Computed values

When Mn3Co3Pt2 (P-4m2) ([001] axis strained uniaxially by -0.5%) is calculated with PET-OMat-S (machine-learned potential), the E_strain is 0.191 meV atom⁻¹ and the uniaxial normal stress (compression negative) is -0.945 GPa.
We ran PET-OMat-S (machine-learned potential) on Ge5Si3 (P3m1) (+2% biaxial strain in the (0001) plane) and found that its E_strain is 9.189 meV atom⁻¹ and its average in-plane normal stress (+ tensile, − compressive) is 3.135 GPa.
We ran r²SCAN on half-Heusler YPdBi (F-43m) ([110] axis strained uniaxially by +3%) and found that its E_strain is 7.329 meV atom⁻¹ and its uniaxial normal stress (compression negative) is 3.163 GPa.
We ran PBE+D3(BJ) on ordered Mo0.5W0.5S2 (P-6m2) (biaxial ε∥ = +1%, (0001) plane) and found that its E_strain is 3.112 meV atom⁻¹ and its average in-plane normal stress (+ tensile, − compressive) is 2.821 GPa.
When zinc-blende CdS (F-43m) (biaxial ε∥ = +2%, (001) plane) is calculated with PBE, the E_strain is 2.958 meV atom⁻¹ and the average in-plane normal stress (+ tensile, − compressive) is 0.902 GPa.
We ran r²SCAN on ordered YTa0.5Nb0.5O4 (C2) (under uniaxial strain of +3% in the [010] direction, other dimensions fixed) and found that its E_strain is 7.488 meV atom⁻¹ and its uniaxial normal stress (compression negative) is 6.471 GPa.
When Ba2LaNbO6 (C2/m) (-2.4% biaxial (010) strain at constant perpendicular cell length) is calculated with SevenNet-0 (machine-learned potential), the E_strain is 17.48 meV atom⁻¹ and the average in-plane normal stress (+ tensile, − compressive) is -7.444 GPa.
When BiInO3 (Pnma) (+3% biaxial strain in the (001) plane) is calculated with PET-OMAD-S+D3(BJ) (machine-learned potential), the E_strain is 15.76 meV atom⁻¹ and the average in-plane normal stress (+ tensile, − compressive) is 6.070 GPa.
When CaZn3O4 (Amm2) (biaxial ε∥ = +2%, (010) plane) is calculated with LDA, the E_strain is 6.307 meV atom⁻¹ and the average in-plane normal stress (+ tensile, − compressive) is 3.865 GPa.
When Hf3NbO8 (P-4m2) (-1% biaxial strain in the (001) plane) is calculated with PET-OMat-S (machine-learned potential), the E_strain is 3.866 meV atom⁻¹ and the average in-plane normal stress (+ tensile, − compressive) is -5.620 GPa.
When hcp Au (P63/mmc) (+5.4% shear strain between [1-100] and [0001]) is calculated with PBE (remark: doubtful), the E_strain is 3.955 meV atom⁻¹.
When O3-NaRhO2 (R-3m) (biaxial ε∥ = -0.75%, (0001) plane) is calculated with PBE, the E_strain is 1.143 meV atom⁻¹ and the average in-plane normal stress (+ tensile, − compressive) is -2.183 GPa.